Relaxed structures from a DFT study of Co at the coincidence interface of Ir(111) with β-Si3N4(0001)

They can include metastable forms and reference structures, such as a clean host or a free molecule. Learned potentials proposed many of the starting structures, and made any amorphous part.

A periodic cell (CoIr124N96Si72, net moment 2.4 μB), relaxed in r2SCAN with the first 67 atoms held:
293
Lattice="13.5935 0 0 -6.7967 11.7723 0 -0.6622 -0.2067 22.9038" pbc="T T T"
Ir -0.175 1.789 1.442
Ir 5.171 1.795 1.435
Ir 10.735 1.868 1.389
Ir 0.954 4.197 1.37
Ir -2.969 6.338 1.383
Ir -3.002 11.196 1.44
Ir -0.253 11.193 1.434
Ir 9.219 4.051 1.47
Ir 7.773 6.46 1.53
Ir -0.32 6.565 1.455
Ir 2.485 6.605 1.521
Ir 5.256 11.116 1.526
Ir -1.621 4.132 1.635
Ir 3.691 4.161 1.587
Ir 6.486 4.155 1.584
Ir -4.312 8.729 1.578
Ir 1.13 8.877 1.57
Ir 3.842 8.855 1.643
Ir -5.702 11.151 1.582
Ir 2.544 11.29 1.57
Ir 2.469 1.737 1.694
Ir 7.839 1.787 1.68
Ir 5.148 6.513 1.658
Ir 6.515 8.815 1.656
Ir -1.596 8.893 1.679
Si 2.797 -0.15 20.997
N 4.523 0.003 20.964
N 11.264 1.145 21
N 2.027 1.412 20.97
N 6.979 1.462 20.963
Si 5.244 1.575 20.997
N 0.154 5.288 21.009
N 8.917 5.367 21.014
N -2.249 8.92 20.965
N 1.953 9.21 21.017
N 6.962 9.413 21.047
Si -1.275 10.36 20.984
Si -1.239 2.528 21.108
Si 9.57 3.732 21.108
N 4.636 4.958 21.062
Si -1.589 5.54 21.111
Si 5.614 6.447 21.135
Si 2.742 7.613 21.112
Si 5.185 9.518 21.121
N -2.284 3.933 21.216
N 4.514 7.858 21.194
N 8.872 -0.081 22.366
Si 10.645 0.282 22.378
Si 7.887 1.444 22.43
Si 1.595 2.211 22.436
N 4.719 2.359 22.413
N 2.426 3.825 22.381
Si 4.23 4.003 22.446
Si 1.222 5.179 22.379
Si 8.481 6.345 22.387
N 6.786 6.453 22.375
N 2.162 6.594 22.355
N -4.546 8.063 22.375
Si -2.733 8.147 22.429
Si -5.604 9.538 22.435
Si 1.342 10.043 22.408
N -0.333 10.408 22.403
N 4.593 10.528 22.363
N -4.419 10.777 22.409
N -0.151 2.511 22.5
N 9.013 2.805 22.5
N -2.12 6.487 22.5
Ir 11.98 1.027 3.638
Ir 1.073 5.694 3.635
Ir 9.275 5.687 3.648
Ir 3.864 0.971 3.74
Ir 6.497 0.972 3.744
Ir -1.625 10.466 3.74
Ir 1.071 0.992 3.8
Ir 9.279 1.035 3.808
Ir -0.26 3.345 3.79
Ir 2.428 3.344 3.832
Ir 5.147 3.35 3.757
Ir 7.904 3.369 3.789
Ir 10.621 3.365 3.812
Ir -1.615 5.697 3.788
Ir 3.775 5.712 3.783
Ir 6.528 5.688 3.79
Ir -2.97 8.032 3.81
Ir -0.251 8.046 3.773
Ir 7.906 8.028 3.77
Ir 2.438 8.075 3.772
Ir 5.168 8.063 3.834
Ir -4.336 10.392 3.752
Ir 1.111 10.441 3.75
Ir 6.55 10.422 3.804
Ir 3.842 10.454 3.766
Ir 7.905 0.229 5.939
Ir -0.279 0.204 6.017
Ir 2.438 0.213 5.976
Ir 5.166 0.218 5.992
Ir 10.633 0.204 5.986
Ir -1.625 2.547 5.978
Ir 1.081 2.557 6.01
Ir 3.811 2.556 5.98
Ir 6.546 2.566 5.973
Ir 9.262 2.589 6.008
Ir -2.993 4.937 5.987
Ir -0.244 4.918 5.972
Ir 2.454 4.932 5.974
Ir 5.151 4.906 5.977
Ir 7.882 4.94 5.992
Ir -4.364 7.267 5.959
Ir -1.61 7.261 5.961
Ir 1.126 7.278 5.978
Ir 3.801 7.284 6.03
Ir 6.524 7.268 6.025
Ir -5.698 9.625 5.987
Ir -2.991 9.625 5.958
Ir -0.267 9.632 5.954
Ir 2.454 9.64 5.968
Ir 5.179 9.629 6.038
Ir -0.246 6.491 8.142
Ir -1.629 8.825 8.126
Ir 1.092 8.84 8.145
Ir -2.985 11.178 8.133
Ir -0.188 11.252 8.141
Ir 2.475 1.754 8.23
Ir 5.192 1.788 8.179
Ir 7.915 1.797 8.187
Ir 10.649 1.796 8.223
Ir 1.095 4.148 8.203
Ir 3.799 4.137 8.186
Ir 6.539 4.136 8.188
Ir -1.606 4.15 8.159
Ir 9.263 4.164 8.226
Ir -3.05 6.536 8.202
Ir 5.153 6.48 8.218
Ir -4.351 8.827 8.24
Ir 3.803 8.832 8.235
Ir 6.512 8.84 8.244
Ir -5.713 11.22 8.229
Ir 2.48 11.204 8.153
Ir -0.273 1.759 8.255
Ir 2.427 6.489 8.346
Ir 7.896 6.528 8.27
Ir 5.171 11.161 8.33
Ir -1.67 5.826 10.25
Ir -1.484 10.418 10.172
Ir 9.29 1.005 10.329
Ir 2.454 3.33 10.342
Ir -0.291 8.037 10.3
Co 5.061 7.97 10.336
Ir 1.168 10.387 10.35
Ir -4.339 10.453 10.347
Ir 3.926 0.912 10.399
Ir 6.714 0.976 10.441
Ir -0.24 3.267 10.413
Ir 5.214 3.292 10.405
Ir 7.948 3.355 10.418
Ir 10.683 3.427 10.419
Ir 6.533 5.695 10.38
Ir 11.9 0.934 10.484
Ir 1.175 1.059 10.495
Ir 3.803 5.554 10.466
Ir 9.208 5.812 10.507
Ir 7.825 8.108 10.503
Ir 6.579 10.424 10.494
Ir 0.978 5.627 10.576
Ir -2.924 8.202 10.568
Ir 3.807 10.323 10.638
Ir 2.312 7.997 10.65
N 2.176 9.65 11.956
N 7.005 9.28 12.331
Si 5.175 1.829 12.412
Si 5.229 9.495 12.419
Si -1.432 10.382 12.438
N 4.326 0.195 12.491
N 11.577 1.088 12.505
N 1.702 1.242 12.497
N 6.811 1.337 12.502
Si -1.175 2.575 12.496
Si 9.378 3.756 12.454
N -2.397 3.866 12.506
N 0.155 5.42 12.518
N 8.987 5.411 12.522
Si -1.57 5.519 12.499
Si 5.777 6.341 12.451
Si 3.24 6.908 12.5
N 4.766 7.82 12.453
N -2.334 8.896 12.484
Si -4.204 11.553 12.451
N 4.258 5.403 12.633
Si 1.551 10.215 13.637
N 9.077 0.043 13.677
N -0.242 10.324 13.742
Si 10.864 0.204 13.778
Si 7.957 1.415 13.775
Si 1.467 2.301 13.819
N 2.206 3.913 13.764
N -4.572 7.861 13.823
Si -2.821 8.013 13.845
Si -5.591 9.28 13.8
N -0.236 2.615 13.949
N 4.713 2.636 13.874
N 8.949 2.869 13.876
Si 3.918 4.191 13.876
Si 1.163 5.342 13.869
Si 8.379 6.247 13.871
N 6.629 6.33 13.939
N -2.095 6.408 13.903
N 2.243 6.748 13.901
N 4.761 10.349 13.863
N -4.58 10.685 13.901
N 2.007 9.314 15.137
N 4.517 0.014 15.205
Si -1.229 10.329 15.232
N 11.324 1.045 15.27
N 2.004 1.445 15.273
N 6.993 1.442 15.261
Si 5.232 1.659 15.259
Si -1.261 2.505 15.329
Si 9.518 3.739 15.302
N -2.312 3.926 15.296
N 4.49 5.002 15.328
N 0.185 5.391 15.322
N 8.829 5.363 15.322
Si -1.583 5.548 15.328
Si 5.558 6.412 15.325
Si 2.736 7.69 15.264
N 4.51 7.851 15.262
N -2.268 8.887 15.278
N 6.997 9.283 15.262
Si 5.241 9.47 15.29
Si -4.058 11.597 15.281
Si 1.533 10.159 16.634
N 9.045 0.006 16.666
Si 10.811 0.189 16.699
Si 7.995 1.439 16.691
Si 1.518 2.319 16.711
N 4.75 2.51 16.714
N 9.025 2.885 16.745
N 2.24 3.946 16.723
Si 4.007 4.127 16.747
Si 1.198 5.39 16.732
Si 8.322 6.232 16.739
N 2.217 6.85 16.721
N -4.552 7.856 16.726
Si -2.786 8.042 16.716
Si -5.6 9.287 16.708
N -0.235 10.317 16.668
N 4.746 10.341 16.727
N -4.569 10.74 16.716
N -0.253 2.484 16.758
N -2.059 6.421 16.762
N 6.55 6.405 16.762
N 4.516 0.006 18.112
N 11.32 1.043 18.147
N 2.007 1.446 18.146
N 7.009 1.456 18.137
Si 5.236 1.63 18.141
N -2.266 8.893 18.145
N 2.013 9.295 18.106
Si -1.232 10.342 18.117
Si -4.051 11.594 18.144
Si -1.245 2.492 18.195
Si 9.54 3.745 18.188
N -2.287 3.929 18.216
N 4.528 4.979 18.188
N 0.205 5.395 18.171
N 8.801 5.358 18.174
Si -1.564 5.552 18.199
Si 5.558 6.429 18.204
Si 2.747 7.676 18.169
N 4.511 7.859 18.198
N 6.997 9.315 18.159
Si 5.226 9.48 18.181
N 9.05 0 19.612
Si 10.815 0.194 19.584
Si 8.011 1.447 19.57
Si 1.52 2.319 19.581
N -0.253 2.481 19.638
N 4.747 2.496 19.58
N 9.039 2.897 19.635
N 2.254 3.944 19.644
Si 4.036 4.119 19.623
Si 1.201 5.379 19.598
Si 8.319 6.23 19.604
N -2.048 6.415 19.64
N 6.56 6.431 19.634
N 2.248 6.809 19.607
N -4.56 7.859 19.636
Si -2.785 8.034 19.578
Si -5.607 9.312 19.603
Si 1.522 10.142 19.564
N -0.237 10.331 19.554
N 4.728 10.345 19.615
N -4.555 10.738 19.579

A periodic cell (CoIr124N96Si72, net moment 1.8 μB), relaxed in r2SCAN with the first 67 atoms held:
293
Lattice="13.5935 0 0 -6.7967 11.7723 0 -0.6622 -0.2067 22.9038" pbc="T T T"
Ir -0.175 1.789 1.442
Ir 5.171 1.795 1.435
Ir 10.735 1.868 1.389
Ir 0.954 4.197 1.37
Ir -2.969 6.338 1.383
Ir -3.002 11.196 1.44
Ir -0.253 11.193 1.434
Ir 9.219 4.051 1.47
Ir 7.773 6.46 1.53
Ir -0.32 6.565 1.455
Ir 2.485 6.605 1.521
Ir 5.256 11.116 1.526
Ir -1.621 4.132 1.635
Ir 3.691 4.161 1.587
Ir 6.486 4.155 1.584
Ir -4.312 8.729 1.578
Ir 1.13 8.877 1.57
Ir 3.842 8.855 1.643
Ir -5.702 11.151 1.582
Ir 2.544 11.29 1.57
Ir 2.469 1.737 1.694
Ir 7.839 1.787 1.68
Ir 5.148 6.513 1.658
Ir 6.515 8.815 1.656
Ir -1.596 8.893 1.679
Si 2.797 -0.15 20.997
N 4.523 0.003 20.964
N 11.264 1.145 21
N 2.027 1.412 20.97
N 6.979 1.462 20.963
Si 5.244 1.575 20.997
N 0.154 5.288 21.009
N 8.917 5.367 21.014
N -2.249 8.92 20.965
N 1.953 9.21 21.017
N 6.962 9.413 21.047
Si -1.275 10.36 20.984
Si -1.239 2.528 21.108
Si 9.57 3.732 21.108
N 4.636 4.958 21.062
Si -1.589 5.54 21.111
Si 5.614 6.447 21.135
Si 2.742 7.613 21.112
Si 5.185 9.518 21.121
N -2.284 3.933 21.216
N 4.514 7.858 21.194
N 8.872 -0.081 22.366
Si 10.645 0.282 22.378
Si 7.887 1.444 22.43
Si 1.595 2.211 22.436
N 4.719 2.359 22.413
N 2.426 3.825 22.381
Si 4.23 4.003 22.446
Si 1.222 5.179 22.379
Si 8.481 6.345 22.387
N 6.786 6.453 22.375
N 2.162 6.594 22.355
N -4.546 8.063 22.375
Si -2.733 8.147 22.429
Si -5.604 9.538 22.435
Si 1.342 10.043 22.408
N -0.333 10.408 22.403
N 4.593 10.528 22.363
N -4.419 10.777 22.409
N -0.151 2.511 22.5
N 9.013 2.805 22.5
N -2.12 6.487 22.5
Ir 11.977 1.026 3.641
Ir 1.07 5.694 3.637
Ir 9.272 5.686 3.649
Ir 3.859 0.971 3.745
Ir 6.494 0.97 3.746
Ir 5.143 3.344 3.749
Ir -4.335 10.392 3.746
Ir 1.103 10.444 3.743
Ir -1.628 10.463 3.747
Ir 1.073 0.989 3.806
Ir 9.268 1.03 3.818
Ir -0.264 3.344 3.792
Ir 2.424 3.343 3.832
Ir 7.899 3.367 3.789
Ir 10.618 3.362 3.81
Ir -1.618 5.7 3.796
Ir 3.771 5.711 3.784
Ir 6.525 5.686 3.79
Ir -2.973 8.032 3.811
Ir -0.254 8.049 3.777
Ir 7.903 8.029 3.771
Ir 2.432 8.077 3.774
Ir 5.166 8.063 3.827
Ir 6.546 10.422 3.803
Ir 3.836 10.453 3.768
Ir 7.895 0.222 5.947
Ir -0.288 0.206 6.014
Ir 2.433 0.21 5.982
Ir 5.161 0.214 6.001
Ir 10.623 0.202 5.993
Ir -1.633 2.546 5.982
Ir 1.075 2.557 6.012
Ir 3.806 2.554 5.983
Ir 6.539 2.562 5.974
Ir 9.257 2.588 6.01
Ir -2.997 4.935 5.989
Ir -0.25 4.918 5.976
Ir 2.445 4.932 5.973
Ir 5.146 4.902 5.974
Ir 7.88 4.937 5.992
Ir -4.367 7.267 5.958
Ir -1.614 7.262 5.968
Ir 1.115 7.28 5.987
Ir 3.792 7.282 6.012
Ir 6.521 7.265 6.018
Ir -5.702 9.628 5.981
Ir -2.995 9.623 5.964
Ir -0.273 9.633 5.966
Ir 2.444 9.638 5.977
Ir 5.174 9.632 6.028
Ir 2.466 1.751 8.24
Ir 5.185 1.779 8.185
Ir 7.907 1.789 8.189
Ir 10.636 1.792 8.226
Ir -1.614 4.148 8.16
Ir 1.089 4.148 8.201
Ir 3.791 4.135 8.184
Ir 6.53 4.128 8.184
Ir 9.256 4.16 8.227
Ir -3.054 6.54 8.205
Ir -0.257 6.496 8.154
Ir 5.144 6.462 8.187
Ir -4.362 8.829 8.232
Ir 1.077 8.843 8.167
Ir 3.779 8.838 8.198
Ir 6.508 8.842 8.227
Ir -1.635 8.854 8.162
Ir -5.727 11.22 8.22
Ir -2.977 11.171 8.153
Ir -0.231 11.231 8.181
Ir 2.454 11.198 8.166
Ir -0.278 1.756 8.258
Ir 2.412 6.489 8.349
Ir 7.895 6.519 8.263
Ir 5.16 11.168 8.328
Co -1.5 10.421 10.132
Ir -1.679 5.826 10.247
Ir 9.282 0.99 10.33
Ir 2.444 3.338 10.339
Ir 5.063 7.987 10.334
Ir -0.311 8.056 10.311
Ir -4.363 10.444 10.339
Ir 3.943 0.865 10.368
Ir 6.704 0.991 10.423
Ir -0.238 3.262 10.415
Ir 5.199 3.27 10.415
Ir 7.939 3.359 10.426
Ir 10.677 3.421 10.421
Ir 6.521 5.682 10.384
Ir 1.094 10.378 10.408
Ir 11.89 0.936 10.483
Ir 1.172 1.047 10.506
Ir 3.809 5.55 10.483
Ir 9.207 5.799 10.503
Ir 7.829 8.107 10.499
Ir -2.944 8.227 10.515
Ir 6.565 10.421 10.509
Ir 0.962 5.631 10.556
Ir 2.299 8 10.674
Ir 3.76 10.347 10.661
N 2.172 9.653 11.978
Si -1.317 10.36 12.344
N 4.391 0.148 12.423
Si 5.195 1.813 12.403
N -2.266 8.897 12.417
N 7.021 9.3 12.356
Si 5.252 9.521 12.436
Si -4.155 11.533 12.439
N 11.59 1.087 12.507
N 1.759 1.234 12.495
N 6.835 1.341 12.497
Si -1.162 2.571 12.496
Si 9.389 3.757 12.456
N -2.384 3.863 12.507
N 0.168 5.41 12.515
N 9.001 5.412 12.522
Si -1.555 5.513 12.492
Si 5.802 6.312 12.473
Si 3.237 6.896 12.508
N 4.787 7.82 12.469
N 4.273 5.4 12.647
Si 1.572 10.216 13.649
N 9.092 0.046 13.686
N -0.214 10.319 13.729
Si 10.874 0.212 13.783
Si 7.971 1.417 13.775
Si 1.489 2.29 13.816
N 2.22 3.907 13.764
N -4.536 7.874 13.799
Si -2.781 8.031 13.805
Si -5.564 9.289 13.803
N -0.216 2.604 13.945
N 4.718 2.617 13.867
N 8.962 2.871 13.878
Si 3.931 4.178 13.878
Si 1.172 5.331 13.868
N 6.657 6.333 13.95
Si 8.412 6.257 13.871
N -2.074 6.416 13.89
N 2.252 6.74 13.91
N 4.769 10.356 13.876
N -4.541 10.683 13.898
N 2.025 9.313 15.145
N 4.535 0.017 15.196
N 4.526 7.848 15.248
Si -1.213 10.335 15.21
N 11.336 1.05 15.273
N 2.018 1.442 15.276
N 7.006 1.444 15.26
Si 5.246 1.655 15.258
Si -1.245 2.507 15.327
Si 9.534 3.742 15.302
N -2.296 3.929 15.289
N 4.509 4.994 15.327
N 0.196 5.387 15.32
N 8.852 5.37 15.323
Si -1.571 5.553 15.32
Si 5.575 6.407 15.329
Si 2.748 7.688 15.268
N -2.247 8.891 15.254
N 7.016 9.287 15.262
Si 5.258 9.471 15.294
Si -4.036 11.598 15.281
Si 1.542 10.159 16.636
N 9.056 0.006 16.668
Si 10.822 0.19 16.7
Si 8.006 1.44 16.691
Si 1.529 2.317 16.711
N 4.761 2.509 16.711
N 9.035 2.888 16.743
N 2.251 3.945 16.722
Si 4.018 4.124 16.748
Si 1.208 5.388 16.732
Si 8.336 6.236 16.739
N 2.229 6.849 16.723
N -4.539 7.86 16.717
Si -2.772 8.047 16.698
Si -5.586 9.291 16.71
N -0.226 10.319 16.657
N 4.758 10.34 16.728
N -4.553 10.74 16.715
N -0.241 2.485 16.759
N -2.047 6.425 16.753
N 6.563 6.406 16.765
N 4.524 0.007 18.11
N 11.328 1.044 18.148
N 2.013 1.447 18.147
N 7.017 1.458 18.135
Si 5.244 1.63 18.14
N -2.258 8.893 18.134
N 2.018 9.295 18.108
Si -1.224 10.343 18.109
Si -4.042 11.595 18.145
Si -1.238 2.493 18.194
Si 9.548 3.747 18.188
N -2.28 3.932 18.212
N 4.535 4.978 18.188
N 0.212 5.396 18.168
N 8.81 5.361 18.175
Si -1.558 5.556 18.194
Si 5.566 6.429 18.206
Si 2.753 7.676 18.171
N 4.518 7.859 18.195
N 7.006 9.316 18.157
Si 5.235 9.481 18.182
N 9.053 0.001 19.613
Si 10.819 0.195 19.584
Si 8.014 1.447 19.57
Si 1.523 2.319 19.582
N -0.25 2.482 19.639
N 4.751 2.496 19.578
N 9.043 2.898 19.634
N 2.257 3.944 19.643
Si 4.039 4.119 19.622
Si 1.204 5.379 19.598
Si 8.324 6.232 19.604
N -2.044 6.417 19.637
N 6.564 6.431 19.635
N 2.252 6.809 19.607
N -4.555 7.861 19.633
Si -2.78 8.036 19.571
Si -5.603 9.313 19.604
Si 1.524 10.143 19.565
N -0.235 10.331 19.552
N 4.732 10.345 19.614
N -4.55 10.738 19.578

A periodic cell (CoIr124N96Si72, net moment 2.4 μB), relaxed in r2SCAN with the first 67 atoms held:
293
Lattice="13.5935 0 0 -6.7967 11.7723 0 -0.6622 -0.2067 22.9038" pbc="T T T"
Ir -0.175 1.789 1.442
Ir 5.171 1.795 1.435
Ir 10.735 1.868 1.389
Ir 0.954 4.197 1.37
Ir -2.969 6.338 1.383
Ir -3.002 11.196 1.44
Ir -0.253 11.193 1.434
Ir 9.219 4.051 1.47
Ir 7.773 6.46 1.53
Ir -0.32 6.565 1.455
Ir 2.485 6.605 1.521
Ir 5.256 11.116 1.526
Ir -1.621 4.132 1.635
Ir 3.691 4.161 1.587
Ir 6.486 4.155 1.584
Ir -4.312 8.729 1.578
Ir 1.13 8.877 1.57
Ir 3.842 8.855 1.643
Ir -5.702 11.151 1.582
Ir 2.544 11.29 1.57
Ir 2.469 1.737 1.694
Ir 7.839 1.787 1.68
Ir 5.148 6.513 1.658
Ir 6.515 8.815 1.656
Ir -1.596 8.893 1.679
Si 2.797 -0.15 20.997
N 4.523 0.003 20.964
N 11.264 1.145 21
N 2.027 1.412 20.97
N 6.979 1.462 20.963
Si 5.244 1.575 20.997
N 0.154 5.288 21.009
N 8.917 5.367 21.014
N -2.249 8.92 20.965
N 1.953 9.21 21.017
N 6.962 9.413 21.047
Si -1.275 10.36 20.984
Si -1.239 2.528 21.108
Si 9.57 3.732 21.108
N 4.636 4.958 21.062
Si -1.589 5.54 21.111
Si 5.614 6.447 21.135
Si 2.742 7.613 21.112
Si 5.185 9.518 21.121
N -2.284 3.933 21.216
N 4.514 7.858 21.194
N 8.872 -0.081 22.366
Si 10.645 0.282 22.378
Si 7.887 1.444 22.43
Si 1.595 2.211 22.436
N 4.719 2.359 22.413
N 2.426 3.825 22.381
Si 4.23 4.003 22.446
Si 1.222 5.179 22.379
Si 8.481 6.345 22.387
N 6.786 6.453 22.375
N 2.162 6.594 22.355
N -4.546 8.063 22.375
Si -2.733 8.147 22.429
Si -5.604 9.538 22.435
Si 1.342 10.043 22.408
N -0.333 10.408 22.403
N 4.593 10.528 22.363
N -4.419 10.777 22.409
N -0.151 2.511 22.5
N 9.013 2.805 22.5
N -2.12 6.487 22.5
Ir 11.981 1.029 3.635
Ir 1.072 5.693 3.633
Ir 9.274 5.687 3.647
Ir 3.862 0.971 3.743
Ir 6.498 0.971 3.743
Ir -4.333 10.394 3.744
Ir 1.107 10.447 3.737
Ir -1.624 10.467 3.741
Ir 1.071 0.991 3.8
Ir 9.277 1.035 3.813
Ir -0.266 3.345 3.799
Ir 2.427 3.342 3.831
Ir 5.15 3.343 3.755
Ir 7.905 3.369 3.787
Ir 10.618 3.365 3.809
Ir -1.616 5.699 3.785
Ir 3.773 5.71 3.781
Ir 6.526 5.689 3.788
Ir -2.971 8.034 3.81
Ir -0.251 8.048 3.773
Ir 7.906 8.031 3.77
Ir 2.436 8.08 3.776
Ir 5.169 8.064 3.825
Ir 6.55 10.422 3.805
Ir 3.84 10.458 3.764
Ir 7.907 0.229 5.947
Ir -0.283 0.207 6.017
Ir 2.435 0.215 5.977
Ir 5.168 0.22 5.994
Ir 10.628 0.21 5.994
Ir -1.623 2.548 5.972
Ir 1.078 2.558 6.012
Ir 3.809 2.558 5.982
Ir 6.535 2.571 5.961
Ir 9.261 2.589 6.011
Ir -2.992 4.936 5.985
Ir -0.246 4.922 5.973
Ir 2.449 4.932 5.971
Ir 5.15 4.907 5.973
Ir 7.883 4.939 5.989
Ir -4.364 7.267 5.954
Ir -1.61 7.262 5.96
Ir 1.121 7.278 5.979
Ir 3.797 7.282 6.014
Ir 6.525 7.268 6.018
Ir -5.698 9.628 5.982
Ir -2.994 9.626 5.958
Ir -0.266 9.636 5.952
Ir 2.454 9.635 5.96
Ir 5.178 9.634 6.025
Ir -0.251 6.493 8.14
Ir -1.629 8.827 8.123
Ir 1.093 8.847 8.147
Ir -2.985 11.185 8.132
Ir 2.471 1.758 8.232
Ir 5.196 1.786 8.181
Ir 7.924 1.801 8.199
Ir 10.632 1.789 8.237
Ir -1.61 4.147 8.162
Ir 1.089 4.148 8.201
Ir 3.798 4.137 8.181
Ir 6.543 4.13 8.181
Ir 9.262 4.156 8.231
Ir -3.049 6.537 8.197
Ir 5.151 6.465 8.185
Ir -4.352 8.83 8.232
Ir 3.786 8.84 8.197
Ir 6.513 8.849 8.229
Ir -5.718 11.221 8.225
Ir 2.472 11.209 8.16
Ir -0.183 11.263 8.152
Ir -0.283 1.76 8.263
Ir 2.417 6.488 8.342
Ir 7.902 6.524 8.26
Ir 5.16 11.178 8.335
Ir -1.489 10.419 10.173
Co 9.292 0.985 10.303
Ir 2.449 3.341 10.335
Ir -1.672 5.837 10.252
Ir -0.29 8.034 10.294
Ir 5.074 7.986 10.333
Ir -4.339 10.454 10.348
Ir 3.925 0.917 10.399
Ir 6.752 0.968 10.433
Ir -0.243 3.263 10.412
Ir 5.223 3.286 10.407
Ir 7.945 3.369 10.408
Ir 10.669 3.443 10.408
Ir 6.526 5.687 10.387
Ir 1.162 10.391 10.352
Ir 11.849 0.936 10.483
Ir 1.182 1.053 10.498
Ir 3.811 5.55 10.479
Ir 9.209 5.806 10.505
Ir 7.84 8.117 10.495
Ir 6.571 10.431 10.5
Ir 0.967 5.623 10.57
Ir -2.937 8.214 10.585
Ir 2.31 7.992 10.662
Ir 3.786 10.344 10.661
N 2.167 9.663 11.959
Si 5.192 1.832 12.405
N 7.015 9.308 12.36
Si 5.249 9.522 12.441
Si -1.426 10.385 12.438
N 4.337 0.198 12.491
N 11.553 1.089 12.501
N 1.704 1.234 12.499
N 6.831 1.338 12.492
Si -1.183 2.568 12.489
Si 9.379 3.755 12.451
N -2.397 3.867 12.501
N 0.155 5.412 12.519
N 8.986 5.41 12.524
Si -1.569 5.518 12.499
Si 5.79 6.307 12.473
Si 3.229 6.898 12.508
N 4.783 7.819 12.469
N -2.331 8.899 12.489
Si -4.193 11.549 12.454
N 4.26 5.402 12.647
Si 1.55 10.219 13.642
N 9.076 0.044 13.687
N -0.241 10.327 13.746
Si 10.856 0.21 13.784
Si 7.961 1.416 13.779
Si 1.465 2.294 13.818
N 2.207 3.907 13.766
N -4.567 7.862 13.83
Si -2.817 8.014 13.849
Si -5.581 9.285 13.813
N -0.24 2.605 13.943
N 4.723 2.634 13.873
N 8.952 2.869 13.877
Si 3.918 4.183 13.883
Si 1.16 5.333 13.871
Si 8.39 6.246 13.877
N -2.092 6.408 13.905
N 2.24 6.742 13.909
N 4.76 10.357 13.88
N -4.564 10.685 13.909
N 6.638 6.321 13.953
N 2.008 9.313 15.14
N 4.522 0.015 15.21
Si -1.227 10.33 15.235
N 11.322 1.047 15.274
N 2.005 1.444 15.275
N 6.995 1.443 15.263
Si 5.236 1.659 15.261
Si -1.26 2.504 15.328
Si 9.522 3.738 15.303
N -2.31 3.925 15.296
N 4.49 4.999 15.332
N 0.186 5.386 15.325
N 8.836 5.362 15.327
Si -1.583 5.546 15.33
Si 5.56 6.408 15.333
Si 2.735 7.689 15.267
N 4.512 7.85 15.25
N -2.263 8.887 15.282
N 7.001 9.285 15.271
Si 5.245 9.471 15.299
Si -4.052 11.599 15.287
Si 1.535 10.159 16.637
N 9.047 0.005 16.67
Si 10.812 0.189 16.702
Si 7.997 1.438 16.693
Si 1.519 2.318 16.712
N 4.752 2.51 16.715
N 9.027 2.884 16.746
N 2.242 3.945 16.725
Si 1.2 5.388 16.734
Si 8.325 6.232 16.743
N 2.219 6.85 16.723
N -4.549 7.856 16.731
Si -2.783 8.042 16.719
Si -5.596 9.288 16.715
N -0.233 10.317 16.67
N 4.747 10.34 16.733
N -4.565 10.739 16.72
N -0.251 2.483 16.758
Si 4.007 4.125 16.752
N -2.057 6.42 16.763
N 6.553 6.405 16.766
N 4.517 0.006 18.114
N 11.322 1.043 18.149
N 2.008 1.446 18.147
N 7.011 1.456 18.137
Si 5.237 1.629 18.142
N -2.264 8.893 18.147
N 2.014 9.294 18.108
Si -1.23 10.342 18.119
Si -4.049 11.595 18.147
Si -1.243 2.492 18.195
Si 9.542 3.744 18.189
N -2.285 3.929 18.216
N 4.529 4.979 18.19
N 0.206 5.395 18.172
N 8.802 5.357 18.177
Si -1.563 5.552 18.2
Si 5.56 6.428 18.208
Si 2.747 7.676 18.171
N 4.512 7.858 18.196
N 6.998 9.315 18.163
Si 5.228 9.48 18.185
N 9.051 0 19.613
Si 10.816 0.195 19.585
Si 8.012 1.447 19.571
Si 1.52 2.319 19.582
N -0.252 2.482 19.638
N 4.747 2.496 19.58
N 9.04 2.896 19.635
N 2.254 3.944 19.644
Si 4.036 4.118 19.625
Si 1.202 5.379 19.599
Si 8.32 6.23 19.605
N -2.048 6.415 19.641
N 6.561 6.431 19.635
N 2.249 6.808 19.607
N -4.559 7.859 19.637
Si -2.785 8.034 19.579
Si -5.606 9.312 19.606
Si 1.523 10.142 19.565
N -0.236 10.331 19.555
N 4.728 10.345 19.616
N -4.554 10.737 19.58
